Relaxed structures from a DFT study of H on As's site in Al8SbAs7 (F-43m)

They can include metastable forms and reference structures, such as a clean host or a free molecule. Learned potentials proposed many of the starting structures, and made any amorphous part.

A periodic cell (Al32As27HSb4, charge -2), relaxed in r2SCAN with forces of up to 0.19 eV/Å left:
64
Lattice="0 11.485 0 -11.485 0 0 0 0 11.485" pbc="T T T"
As -11.449 5.744 0.026
As -8.604 8.59 0.038
As -8.498 2.934 0.092
Sb -5.882 5.48 0.287
Al -4.268 1.423 1.254
Al -9.965 1.529 1.429
Al -1.42 4.34 1.462
Al -9.959 7.092 1.507
Al -4.295 7.193 1.456
Al -1.504 9.983 1.489
Al -7.192 10.063 1.468
H -5.268 2.483 1.947
Al -6.519 3.796 2.521
As -2.904 0.04 2.839
As -11.464 2.894 2.875
As -8.467 5.649 2.921
As -2.843 5.811 2.878
As -11.466 8.605 2.868
As -5.762 8.608 2.886
As -8.676 11.481 2.863
Al -7.367 1.782 4.015
Al -4.546 4.475 4.148
Al -4.321 10.061 4.242
Al -1.483 1.5 4.29
Al -9.992 4.313 4.286
Al -1.51 7.295 4.263
Al -10.087 10.08 4.305
Al -7.224 7.196 4.372
Sb -5.868 0.173 5.596
As -3.001 2.962 5.628
As -0.049 0.043 5.729
As -8.676 2.907 5.809
As -5.762 5.841 5.842
Sb -0.04 5.79 5.78
As -8.652 8.667 5.769
As -2.927 8.674 5.752
Al -10.091 1.452 7.188
Al -4.314 1.547 7.167
Al -7.197 4.342 7.204
Al -1.584 4.263 7.203
Al -4.332 7.232 7.241
Al -7.228 10.059 7.207
Al -1.463 10.084 7.17
Al -9.988 7.251 7.28
As -8.637 0.012 8.612
As -2.936 0.027 8.57
As -5.768 2.89 8.633
As -0.033 2.906 8.589
As -0.027 8.633 8.627
As -8.627 5.741 8.673
As -2.908 5.763 8.654
As -5.797 8.609 8.671
Al -1.494 1.493 9.936
Al -9.98 9.978 10.01
Al -4.335 10.046 10.036
Al -7.247 1.466 10.083
Al -10.01 4.242 10.123
Al -4.314 4.292 10.063
Al -7.199 7.114 10.138
Al -1.425 7.165 10.079
As -2.802 2.904 11.433
As -5.774 11.457 11.445
Sb -0.021 0.004 11.47
As -2.897 8.609 11.475

A periodic cell (Al32As27HSb4, charge -1, atomic moments summing to 0.4 μB), relaxed in r2SCAN with forces of up to 0.15 eV/Å left:
64
Lattice="0 11.485 0 -11.485 0 0 0 0 11.485" pbc="T T T"
As -2.864 2.875 0.001
Sb -5.839 5.503 0.207
Al -10.036 1.436 1.426
Al -1.392 4.312 1.393
Al -10.019 7.149 1.411
Al -7.162 10.052 1.378
Al -4.455 1.634 1.524
Al -4.273 7.175 1.465
Al -1.543 10.001 1.458
Al -7.242 3.747 1.834
As -2.901 0.071 2.829
As -11.467 2.865 2.842
As -8.593 5.685 2.846
As -2.754 5.811 2.831
As -11.458 8.648 2.826
As -5.732 8.612 2.836
As -8.622 11.468 2.797
H -4.508 3.177 3.065
Al -7.286 1.832 3.811
Al -4.07 4.279 4.234
Al -1.452 7.309 4.238
Al -4.272 10.053 4.209
Al -1.406 1.421 4.285
Al -10.012 4.273 4.258
Al -7.15 7.125 4.25
Al -10.015 10.058 4.269
Sb -5.817 0.221 5.494
As -5.681 5.651 5.627
As -8.626 2.864 5.701
As -8.568 8.6 5.683
As -2.898 8.652 5.713
As -11.462 11.467 5.71
As -2.769 2.87 5.774
Sb -0.009 5.778 5.751
Al -10.038 1.43 7.139
Al -7.152 4.272 7.107
Al -4.306 7.138 7.111
Al -7.187 10.059 7.105
Al -1.428 10.056 7.144
Al -4.272 1.503 7.159
Al -9.939 7.239 7.215
Al -1.455 4.269 7.283
As -11.452 2.854 8.62
As -5.737 2.862 8.592
As -8.566 5.71 8.579
As -2.894 5.749 8.623
As -11.477 8.601 8.574
As -5.751 8.575 8.555
As -8.593 11.468 8.555
As -2.904 11.477 8.55
Al -9.964 9.966 9.944
Al -7.166 1.389 10.025
Al -1.529 1.487 9.959
Al -10.003 4.29 10.043
Al -4.274 4.251 10.026
Al -7.188 7.126 10.044
Al -1.423 7.173 10.032
Al -4.321 10.028 10.005
As -11.448 5.741 11.441
As -2.902 8.579 11.45
Sb -0.037 11.436 11.409
As -5.71 0 11.458
As -8.612 2.803 11.461
As -8.587 8.585 11.451

A periodic cell (Al32As27HSb4), relaxed in r2SCAN with forces of up to 0.22 eV/Å left:
64
Lattice="0 11.485 0 -11.485 0 0 0 0 11.485" pbc="T T T"
As -8.613 2.822 0.012
Sb -5.859 5.483 0.236
Al -3.981 1.122 1.122
Al -10.036 1.424 1.428
Al -10.003 7.115 1.439
Al -1.374 4.319 1.452
Al -4.283 7.159 1.466
Al -1.478 9.907 1.46
Al -7.196 10.006 1.454
Al -7.242 3.769 1.946
As -2.773 5.809 2.848
As -8.671 11.432 2.825
As -11.458 2.856 2.859
As -8.588 5.681 2.913
As -11.44 8.589 2.865
As -5.746 8.578 2.863
As -2.825 11.438 2.89
H -5.121 3.706 3.171
Al -7.371 1.79 3.853
Al -4.318 10.006 4.249
Al -1.402 1.454 4.305
Al -10.031 4.273 4.298
Al -4.221 4.434 4.273
Al -7.181 7.151 4.322
Al -1.477 7.293 4.265
Al -10.051 10.041 4.306
Sb -5.855 0.196 5.501
As -8.63 2.874 5.729
As -2.87 2.89 5.696
As -5.725 5.745 5.747
As -8.607 8.613 5.734
As -2.907 8.648 5.747
As -0.003 11.476 5.732
Sb -0.033 5.776 5.779
Al -4.3 1.496 7.137
Al -7.174 4.29 7.149
Al -7.207 10.06 7.146
Al -10.044 1.425 7.151
Al -1.52 4.254 7.244
Al -4.313 7.175 7.188
Al -1.441 10.057 7.166
Al -9.966 7.232 7.252
As -2.926 0.004 8.552
As -11.472 2.87 8.586
As -5.744 2.855 8.591
As -8.591 5.712 8.615
As -2.904 5.733 8.647
As -5.775 8.589 8.61
As -0.012 8.603 8.602
As -8.608 11.477 8.592
Al -1.496 1.478 9.914
Al -7.196 1.44 10.028
Al -4.319 4.255 10.026
Al -1.426 7.153 10.049
Al -9.974 9.959 9.968
Al -4.313 10.013 10.004
Al -10.023 4.278 10.058
Al -7.2 7.113 10.082
Sb -0.053 11.434 11.419
As -2.82 2.9 11.457
As -11.454 5.728 11.469
As -8.599 8.576 11.478
As -2.91 8.566 11.458
As -5.771 11.45 11.465

A periodic cell (Al64As55HSb8, charge +2), relaxed in r2SCAN:
128
Lattice="-11.485 0 11.485 0 11.485 11.485 -11.485 11.485 0" pbc="T T T"
As -8.664 11.478 2.817
As -0.043 2.87 2.872
As -2.89 5.736 2.873
As -8.616 5.753 2.864
As -11.47 8.634 2.855
As -5.759 8.599 2.862
Al -4.328 4.309 4.311
Al -7.181 7.165 4.313
Al -10.063 10.059 4.322
Al -12.942 12.912 4.315
As -2.889 2.871 5.738
As -5.75 5.743 5.745
As -8.602 8.629 5.728
As -2.915 8.639 5.748
As -11.495 11.489 5.739
As -8.665 14.411 5.75
As -8.616 2.863 5.754
Sb -11.452 5.757 5.759
Sb -0.074 5.769 5.773
As -14.356 8.619 5.751
Al -7.182 4.311 7.167
Al -4.333 7.178 7.18
Al -7.223 10.047 7.181
Al -12.908 10.052 7.176
Al -10.063 12.907 7.169
Al -15.738 12.969 7.227
Al -9.958 7.256 7.257
Al -13.025 15.729 7.255
As -11.471 2.852 8.637
As -5.758 2.86 8.601
As -14.356 5.75 8.621
As -8.601 5.727 8.631
As -2.913 5.746 8.64
As -11.486 8.614 8.615
As -5.763 8.613 8.614
As -0.031 8.611 8.614
As -14.356 11.477 8.609
As -8.603 11.501 8.599
As -2.915 11.48 8.587
As -11.472 14.371 8.595
As -5.76 14.366 8.63
As -8.627 17.229 8.608
Al -12.928 12.953 9.948
Al -7.222 7.18 10.049
Al -15.78 10.019 10.021
Al -9.958 9.971 9.972
Al -4.333 10.048 10.05
Al -18.672 12.924 10.026
Al -15.779 15.72 9.991
Al -10.061 4.319 10.061
Al -12.906 7.174 10.054
Al -7.182 12.915 10.063
Al -10.055 15.797 10.053
Al -12.94 18.655 10.058
As -11.493 5.737 11.492
As -14.355 8.607 11.479
As -8.603 8.597 11.502
As -2.914 8.586 11.482
As -17.252 11.457 11.46
Sb -11.453 11.47 11.471
As -5.75 11.483 11.485
Sb -0.073 11.453 11.457
As -20.149 14.297 11.48
As -14.301 14.383 11.453
As -8.616 14.364 11.475
As -2.89 14.355 11.492
As -11.489 17.231 11.481
Sb -5.757 17.227 11.486
As -8.627 20.103 11.482
Sb -17.269 17.072 11.64
Al -15.407 12.554 12.556
Al -12.942 4.313 12.915
Al -10.061 7.167 12.91
Al -18.673 10.025 12.927
Al -7.182 10.061 12.916
Al -4.328 12.917 12.919
Al -12.853 15.779 12.933
Al -10.054 18.659 12.915
Al -15.738 7.226 12.971
Al -12.928 9.946 12.956
Al -21.575 12.949 12.952
Al -9.965 12.967 12.967
Al -7.241 15.731 12.982
Al -15.779 18.721 12.994
Al -13.025 21.458 12.983
Al -18.908 15.606 13.108
As -14.299 17.259 14.331
As -11.473 8.592 14.374
As -5.759 8.627 14.367
As -14.301 11.451 14.386
As -8.616 11.474 14.365
As -2.889 11.489 14.356
H -18.337 14.354 14.354
As -11.443 14.356 14.356
As -5.747 14.356 14.357
As -20.15 17.233 14.415
Al -18.905 13.106 15.608
Al -13.026 7.251 15.733
Al -15.781 9.989 15.722
Al -7.24 12.98 15.732
Al -9.965 15.745 15.745
Al -15.738 21.485 15.742
Al -10.054 10.051 15.798
Al -12.851 12.932 15.781
Al -21.575 15.76 15.763
Al -18.671 18.686 15.788
Al -12.926 18.766 15.759
Al -15.409 16.153 16.156
Sb -17.268 11.639 17.074
As -8.627 8.606 17.232
As -11.489 11.478 17.234
Sb -5.757 11.484 17.228
As -14.299 14.327 17.262
As -17.252 17.252 17.254
Al -12.939 10.055 18.657
Al -10.053 12.913 18.661
Al -15.781 12.992 18.723
Al -18.672 15.785 18.686
Al -21.503 18.721 18.723
Al -15.782 18.692 18.694
Al -18.736 21.481 18.716
Al -12.926 15.757 18.769
As -8.627 11.48 20.106
As -17.247 20.099 20.1
Al -13.026 12.979 21.462
Al -15.738 15.741 21.487
Al -18.736 18.714 21.482
Al -21.502 21.472 21.475

A periodic cell (Al64As55HSb8), relaxed in r2SCAN:
128
Lattice="-11.485 0 11.485 0 11.485 11.485 -11.485 11.485 0" pbc="T T T"
As -8.689 11.5 2.849
As -0.05 2.87 2.872
As -2.902 5.745 2.874
As -8.61 5.76 2.867
Al -4.334 4.317 4.32
Al -7.179 7.191 4.31
Al -10.078 10.067 4.31
Al -12.948 12.913 4.315
As -2.9 2.871 5.747
As -8.615 8.639 5.729
As -11.521 11.479 5.75
As -8.687 14.375 5.727
As -8.611 2.867 5.759
As -5.764 5.75 5.752
Sb -11.455 5.755 5.754
Sb -0.1 5.777 5.78
As -2.938 8.658 5.758
Al -7.218 10.087 7.142
Al -7.179 4.307 7.192
Al -4.347 7.19 7.192
Al -12.941 10.045 7.186
Al -10.079 12.918 7.162
Al -9.963 7.254 7.256
Al -15.758 12.984 7.252
Al -13.042 15.737 7.274
As -8.615 5.727 8.64
As -17.205 8.614 8.616
As -11.496 8.613 8.616
As -5.797 8.614 8.614
As -0.021 8.613 8.613
As -14.369 11.492 8.628
As -8.617 11.5 8.59
As -2.94 11.469 8.568
As -17.246 14.357 8.646
As -11.491 14.371 8.608
As -2.935 5.755 8.658
As -20.074 11.482 8.652
Al -12.942 7.183 10.048
Al -9.966 9.974 9.975
Al -4.347 10.036 10.04
Al -7.18 12.919 10.037
Al -12.957 12.971 9.987
Al -10.029 15.803 10.022
Al -10.077 4.308 10.07
Al -7.219 7.143 10.087
Al -15.802 10.105 10.106
Al -18.669 12.937 10.114
Al -15.793 15.752 10.06
Al -12.932 18.658 10.055
Sb -0.103 11.444 11.447
As -8.687 2.848 11.501
As -11.522 5.746 11.482
As -14.37 8.626 11.494
As -8.617 8.59 11.501
As -2.937 8.567 11.474
As -20.074 8.651 11.483
Sb -11.457 11.476 11.475
As -5.765 11.477 11.479
As -14.293 14.405 11.479
As -8.61 14.36 11.469
As -2.902 14.354 11.483
As -11.434 17.256 11.455
As -17.18 11.621 11.623
Sb -17.37 16.985 11.727
Al -12.951 4.311 12.917
Al -10.079 7.159 12.92
Al -7.18 10.036 12.921
Al -18.669 10.114 12.938
Al -21.584 12.935 12.936
Al -4.335 12.908 12.912
Al -12.834 15.825 12.892
Al -10.028 18.689 12.908
Al -15.759 7.25 12.986
Al -12.956 9.985 12.97
Al -15.583 13.04 13.045
Al -9.971 12.976 12.975
Al -7.24 15.736 12.977
Al -15.793 18.65 12.965
Al -13.044 21.438 12.976
Al -18.868 15.354 13.355
As -14.287 17.24 14.315
As -11.486 20.107 14.34
As -8.687 5.726 14.377
As -17.248 8.644 14.358
As -11.493 8.605 14.373
As -14.291 11.474 14.408
As -8.611 11.469 14.361
As -2.901 11.481 14.357
H -15.881 14.365 14.365
As -11.46 14.357 14.357
As -5.748 14.356 14.357
As -17.246 20.067 14.355
Al -18.867 13.352 15.355
Al -13.044 7.272 15.742
Al -7.24 12.975 15.737
Al -15.581 15.666 15.67
Al -9.97 15.739 15.738
Al -12.952 18.733 15.744
Al -15.758 21.46 15.729
Al -10.029 10.021 15.802
Al -15.796 10.059 15.754
Al -12.835 12.892 15.825
Al -21.579 15.773 15.775
Al -18.664 18.593 15.773
Sb -17.365 11.729 16.988
As -17.171 17.091 17.094
As -14.286 14.313 17.244
As -20.075 20.056 17.225
As -14.367 20.089 17.223
Sb -17.238 22.962 17.235
As -11.433 11.455 17.256
Al -18.666 15.772 18.594
Al -15.801 18.61 18.611
Al -12.932 10.055 18.657
Al -10.029 12.908 18.69
Al -15.793 12.963 18.653
Al -12.952 15.743 18.735
Al -21.495 18.716 18.717
Al -18.726 21.459 18.732
As -11.488 14.339 20.111
As -17.248 14.354 20.068
As -20.075 17.225 20.057
As -14.369 17.222 20.09
Al -13.046 12.971 21.44
Al -15.759 15.726 21.462
Al -18.725 18.731 21.462
Al -21.494 21.478 21.479
Sb -17.237 17.233 22.963

A periodic cell (Al64As55HSb8, charge -2), relaxed in r2SCAN:
128
Lattice="-11.485 0 11.485 0 11.485 11.485 -11.485 11.485 0" pbc="T T T"
As -2.859 2.875 0.019
As -5.733 2.87 2.879
As -2.864 5.739 2.877
As -8.611 5.753 2.874
As -11.47 8.615 2.875
As -8.651 11.428 2.866
As -14.344 11.484 2.889
Al -4.296 4.309 4.322
Al -7.16 7.182 4.314
Al -10.042 10.036 4.317
Al -12.881 12.921 4.313
As -5.737 5.74 5.749
Sb -0.037 5.763 5.733
As -14.345 14.343 5.746
As -8.602 2.869 5.762
Sb -11.44 5.749 5.785
As -14.329 8.61 5.768
As -8.591 8.611 5.76
Sb -17.214 11.475 5.757
As -11.463 11.477 5.758
As -8.654 14.382 5.772
Al -7.141 4.288 7.207
Al -4.323 7.204 7.179
Al -12.885 10.046 7.193
Al -7.191 10.056 7.189
Al -10.036 12.931 7.184
Al -12.99 15.747 7.247
Al -9.922 7.217 7.295
Al -15.721 12.973 7.261
As -14.322 5.754 8.641
As -2.901 5.761 8.615
As -17.217 8.607 8.61
As -11.453 8.598 8.638
As -0.033 8.623 8.604
As -14.33 11.465 8.623
As -8.6 11.483 8.622
As -2.921 11.5 8.578
As -11.476 14.359 8.606
As -8.622 17.233 8.609
As -11.44 2.876 8.663
As -8.562 5.7 8.679
As -5.771 8.589 8.652
As -17.212 14.337 8.652
Al -15.78 10.018 10.044
Al -9.934 9.951 10.022
Al -4.319 10.046 10.045
Al -12.944 12.976 9.989
Al -10.057 15.802 10.045
Al -12.936 18.664 10.047
Al -12.86 7.152 10.101
Al -18.686 12.866 10.061
Al -7.167 12.92 10.055
Al -15.742 15.769 10.053
Al -9.94 4.242 10.169
Al -7.162 7.1 10.154
As -17.217 11.413 11.424
As -14.312 14.344 11.45
As -11.423 5.722 11.531
Sb -17.224 5.753 11.484
As -14.326 8.609 11.491
As -8.585 8.566 11.54
As -2.904 8.593 11.486
Sb -11.459 11.462 11.483
As -5.737 11.486 11.495
Sb -0.036 11.477 11.475
As -8.612 14.362 11.482
As -11.487 17.235 11.477
As -8.623 20.099 11.479
As -19.946 14.313 11.587
Sb -17.312 16.944 11.771
Al -16.031 13.12 12.815
Al -12.877 4.299 12.944
Al -7.153 10.031 12.938
Al -18.665 10.061 12.898
Al -4.297 12.911 12.926
Al -21.448 12.955 12.947
Al -12.916 15.785 12.897
Al -10.054 18.662 12.908
Al -9.976 7.109 13.035
Al -15.723 7.246 12.986
Al -13.022 10.054 13.007
Al -9.986 12.975 12.983
Al -7.23 15.738 12.982
Al -15.766 18.656 12.967
Al -12.995 21.455 12.978
Al -18.039 14.754 13.446
As -11.499 8.637 14.348
As -14.465 11.613 14.276
As -19.947 17.117 14.299
As -17.231 8.627 14.352
As -8.607 11.475 14.365
As -22.925 14.352 14.372
As -11.482 14.364 14.355
As -14.277 17.27 14.362
As -17.221 20.074 14.378
H -16.744 15.201 14.847
Al -18.862 13.265 15.443
Al -13.006 7.285 15.74
Al -15.777 10.1 15.703
Al -7.229 12.969 15.748
Al -9.98 15.731 15.743
Al -21.429 15.814 15.719
Al -15.723 21.457 15.743
Al -10.077 10.058 15.804
Al -12.968 12.932 15.754
Al -18.718 18.62 15.776
Al -12.928 18.733 15.759
Al -15.727 15.963 15.861
Sb -17.343 11.678 17.051
As -8.626 8.619 17.219
As -14.418 8.675 17.209
As -11.524 11.511 17.209
As -14.347 14.398 17.226
As -17.233 17.286 17.283
Al -12.947 10.069 18.645
Al -10.071 12.913 18.657
Al -15.783 12.997 18.658
Al -18.67 15.798 18.652
Al -21.497 18.731 18.712
Al -15.78 18.667 18.69
Al -18.73 21.46 18.716
Al -12.944 15.73 18.755
As -8.631 11.47 20.07
As -17.231 14.37 20.104
Al -12.999 12.975 21.456
Al -15.718 15.735 21.484
Al -18.729 18.726 21.468
Al -21.495 21.477 21.465

A periodic cell (Al64As55HSb8, charge -1, atomic moments summing to 0.3 μB), relaxed in r2SCAN with forces of up to 0.10 eV/Å left:
128
Lattice="-11.485 0 11.485 0 11.485 11.485 -11.485 11.485 0" pbc="T T T"
As -2.871 2.873 0.002
As -5.733 2.869 2.873
As -2.873 5.74 2.87
As -8.603 5.75 2.869
As -11.454 8.635 2.865
As -14.356 11.487 2.876
Al -4.307 4.311 4.316
Al -7.158 7.185 4.301
Al -10.022 10.082 4.294
Al -12.905 12.921 4.308
As -5.742 5.742 5.746
As -8.58 8.641 5.727
As -2.914 8.638 5.748
As -11.459 11.501 5.738
As -14.357 14.351 5.743
As -8.604 2.865 5.756
Sb -11.436 5.765 5.768
Sb -0.053 5.752 5.762
As -14.327 8.628 5.763
Sb -17.22 11.476 5.753
Al -7.181 10.101 7.131
Al -10.007 12.948 7.14
Al -7.159 4.299 7.188
Al -4.324 7.18 7.191
Al -12.884 10.072 7.18
Al -9.931 7.259 7.256
Al -15.728 12.975 7.251
Al -13.006 15.73 7.27
As -11.459 2.86 8.637
As -8.582 5.73 8.639
As -14.328 5.76 8.626
As -17.211 8.618 8.621
As -11.461 8.62 8.618
As -5.772 8.615 8.612
As -0.03 8.604 8.613
As -14.335 11.484 8.624
As -8.584 11.504 8.59
As -2.923 11.476 8.576
As -17.228 14.344 8.634
As -11.466 14.354 8.606
As -8.614 17.221 8.605
As -2.917 5.735 8.652
Al -9.938 9.984 9.98
Al -4.324 10.036 10.045
Al -7.159 12.927 10.043
Al -12.96 12.984 10.008
Al -10.051 15.798 10.048
Al -10.031 4.298 10.073
Al -7.184 7.139 10.095
Al -12.889 7.18 10.068
Al -15.783 10.053 10.053
Al -18.677 12.895 10.057
Al -15.761 15.721 10.066
Al -12.935 18.645 10.061
Sb -17.218 5.749 11.478
As -11.466 5.739 11.497
As -14.336 8.621 11.484
As -8.587 8.594 11.502
As -2.921 8.568 11.487
Sb -0.071 11.449 11.455
As -17.231 11.459 11.463
Sb -11.449 11.472 11.475
As -5.741 11.483 11.484
As -20.12 14.316 11.476
As -14.354 14.333 11.523
As -8.603 14.36 11.477
As -11.487 17.219 11.486
As -8.622 20.086 11.474
Sb -17.321 16.986 11.727
Al -12.907 4.307 12.921
Al -10.018 7.148 12.943
Al -7.159 10.042 12.928
Al -18.677 10.053 12.897
Al -21.522 12.933 12.934
Al -4.307 12.912 12.915
Al -12.912 15.788 12.93
Al -10.053 18.655 12.911
Al -15.727 7.248 12.977
Al -12.959 10.001 12.985
Al -15.881 12.927 12.952
Al -9.973 12.976 12.98
Al -7.226 15.737 12.976
Al -15.763 18.648 12.999
Al -13.015 21.439 12.979
Al -18.763 15.284 13.334
As -17.227 8.63 14.347
As -20.105 11.49 14.315
As -14.345 11.506 14.345
As -11.471 8.602 14.359
As -8.604 11.473 14.364
As -22.964 14.355 14.354
As -11.467 14.356 14.361
As -20.076 17.192 14.369
As -14.284 17.261 14.386
As -17.225 20.084 14.369
H -16.601 14.926 14.982
Al -18.711 13.359 15.245
Al -13.005 7.26 15.738
Al -15.756 10.053 15.733
Al -7.227 12.973 15.74
Al -9.974 15.736 15.741
Al -15.724 21.466 15.741
Al -10.05 10.042 15.802
Al -12.907 12.922 15.796
Al -21.492 15.761 15.765
Al -18.659 18.636 15.803
Al -12.923 18.754 15.753
Al -15.681 15.878 15.891
Sb -17.308 11.73 16.979
As -11.484 11.477 17.227
As -20.056 14.367 17.174
As -20.1 20.083 17.228
As -14.279 14.379 17.268
As -17.199 17.267 17.268
Al -18.659 15.801 18.634
Al -12.933 10.053 18.654
Al -10.052 12.905 18.661
Al -15.759 12.991 18.653
Al -21.493 18.715 18.723
Al -15.774 18.681 18.681
Al -18.723 21.461 18.723
Al -12.922 15.748 18.755
As -17.224 14.366 20.084
As -20.107 22.954 20.095
Al -13.016 12.971 21.444
Al -15.724 15.738 21.465
Al -18.721 18.718 21.465
Al -21.496 21.463 21.471

A periodic cell (Al64As55HSb8, charge +1, atomic moments summing to 0.3 μB), relaxed in r2SCAN:
128
Lattice="-11.485 0 11.485 0 11.485 11.485 -11.485 11.485 0" pbc="T T T"
As -8.67 11.47 2.819
As -5.737 2.871 2.871
As -0.039 2.869 2.874
As -2.883 5.741 2.874
As -8.606 5.753 2.864
As -11.469 8.624 2.86
As -5.75 8.614 2.866
Al -4.319 4.312 4.314
Al -7.172 7.173 4.309
Al -10.064 10.053 4.321
Al -12.938 12.91 4.318
As -2.884 2.871 5.743
As -5.744 5.746 5.747
As -14.349 8.612 5.749
As -8.596 8.63 5.73
Sb -17.229 11.482 5.747
As -11.494 11.486 5.744
As -8.606 2.865 5.753
Sb -11.448 5.752 5.756
Sb -0.07 5.773 5.778
As -2.909 8.642 5.752
As -8.666 14.411 5.756
Al -7.17 4.307 7.174
Al -4.325 7.18 7.183
Al -12.913 10.049 7.18
Al -7.213 10.054 7.176
Al -10.061 12.908 7.173
Al -15.734 12.972 7.239
Al -9.956 7.251 7.253
Al -13.018 15.729 7.263
As -11.471 2.858 8.625
As -14.35 5.746 8.614
As -8.596 5.727 8.631
As -2.909 5.748 8.646
As -17.215 8.611 8.614
As -11.48 8.613 8.615
As -5.763 8.613 8.614
As -0.018 8.612 8.615
As -20.09 11.481 8.629
As -14.349 11.482 8.619
As -8.597 11.498 8.599
As -2.91 11.475 8.585
As -17.234 14.349 8.617
As -11.467 14.369 8.601
As -5.75 14.362 8.613
Al -9.957 9.975 9.977
Al -4.325 10.044 10.048
Al -12.933 12.961 9.968
Al -15.759 15.718 10.016
Al -10.039 15.801 10.045
Al -10.065 4.318 10.054
Al -12.914 7.179 10.051
Al -7.214 7.174 10.055
Al -15.781 10.055 10.057
Al -18.653 12.917 10.055
Al -7.171 12.919 10.055
Al -12.926 18.656 10.058
As -8.671 2.819 11.471
As -11.496 5.741 11.488
As -20.091 8.627 11.483
As -14.35 8.617 11.485
As -8.597 8.598 11.501
As -2.91 8.581 11.481
Sb -0.069 11.449 11.455
As -17.21 11.518 11.521
Sb -11.45 11.473 11.477
As -5.745 11.481 11.483
As -14.287 14.379 11.464
As -8.607 14.363 11.475
As -2.882 14.354 11.487
As -11.463 17.24 11.474
Sb -17.276 17.066 11.645
Al -15.575 12.83 12.831
Al -12.938 4.314 12.915
Al -10.062 7.172 12.911
Al -18.653 10.053 12.917
Al -7.169 10.053 12.922
Al -21.57 12.947 12.95
Al -4.319 12.914 12.916
Al -12.857 15.803 12.917
Al -10.039 18.669 12.912
Al -15.734 7.236 12.974
Al -12.936 9.967 12.966
Al -9.966 12.974 12.974
Al -7.23 15.734 12.978
Al -15.757 18.694 12.997
Al -13.018 21.449 12.983
Al -18.918 15.598 13.114
As -14.288 17.248 14.338
As -8.67 5.755 14.411
As -11.469 8.6 14.372
As -14.29 11.465 14.384
As -8.606 11.475 14.363
As -2.883 11.485 14.357
H -18.489 14.346 14.353
As -11.454 14.357 14.356
As -17.233 20.095 14.364
Al -18.917 13.11 15.602
Al -13.016 7.26 15.734
Al -15.758 10.01 15.721
Al -7.229 12.978 15.735
Al -9.965 15.739 15.738
Al -15.733 21.474 15.741
Al -10.036 10.044 15.801
Al -12.854 12.916 15.803
Al -21.569 15.762 15.765
Al -18.65 18.655 15.8
Al -12.937 18.743 15.754
Al -15.604 15.849 15.851
Sb -17.269 11.646 17.066
As -11.46 11.472 17.242
As -14.291 14.333 17.248
As -17.207 17.19 17.193
As -20.09 20.084 17.231
Al -12.924 10.056 18.657
Al -10.036 12.912 18.669
Al -15.755 12.993 18.7
Al -12.94 15.75 18.743
Al -18.651 15.8 18.658
Al -21.487 18.722 18.723
Al -15.781 18.652 18.654
Al -18.718 21.471 18.726
As -20.091 17.23 20.087
Al -13.016 12.978 21.453
Al -15.733 15.738 21.476
Al -18.719 18.725 21.473
Al -21.487 21.473 21.474
Sb -17.231 17.232 22.966

A periodic cell (Al32As27HSb4), relaxed in r2SCAN with forces of up to 0.26 eV/Å left:
64
Lattice="0 11.485 0 -11.485 0 0 0 0 11.485" pbc="T T T"
As -8.624 2.804 0.047
As -11.482 5.731 0.005
As -8.614 8.585 0.021
Sb -5.887 5.475 0.25
Al -4.224 1.435 1.318
Al -1.402 4.261 1.412
Al -7.197 10.053 1.441
Al -10.058 1.414 1.459
Al -10.053 7.147 1.452
Al -4.346 7.172 1.478
Al -1.542 9.946 1.477
Al -7.303 3.793 1.958
H -5.08 2.532 2.091
As -2.879 0.003 2.849
As -2.845 5.743 2.832
As -11.483 2.854 2.875
As -8.65 5.713 2.915
As -5.771 8.607 2.877
As -0.011 8.613 2.864
As -8.654 11.471 2.856
Al -7.393 1.869 3.931
Al -4.323 10.058 4.237
Al -1.425 1.408 4.281
Al -10.064 4.283 4.309
Al -7.222 7.173 4.295
Al -1.519 7.282 4.256
Al -10.066 10.049 4.308
Al -4.013 4.581 4.6
Sb -5.878 0.215 5.527
As -8.631 8.611 5.743
As -2.948 8.645 5.73
As -0.027 11.465 5.741
As -2.853 2.822 5.78
As -8.693 2.89 5.781
As -5.795 5.732 5.766
Sb -0.079 5.774 5.787
Al -10.074 1.408 7.173
Al -4.343 1.46 7.213
Al -7.222 4.261 7.21
Al -4.339 7.196 7.204
Al -1.464 10.032 7.162
Al -7.228 10.059 7.156
Al -1.507 4.25 7.311
Al -9.999 7.231 7.257
As -11.464 2.847 8.625
As -5.772 2.851 8.638
As -8.625 5.721 8.641
As -5.799 8.592 8.631
As -0.036 8.595 8.616
As -8.63 11.468 8.604
As -2.93 11.45 8.572
As -2.939 5.739 8.65
Al -1.499 1.449 9.924
Al -9.988 9.947 9.982
Al -4.339 10.017 10.048
Al -7.206 1.395 10.068
Al -4.309 4.242 10.059
Al -10.035 4.277 10.098
Al -7.225 7.117 10.103
Al -1.454 7.147 10.061
As -2.798 2.862 11.408
Sb -0.058 11.415 11.44
As -2.931 8.549 11.482
As -5.746 11.466 11.482
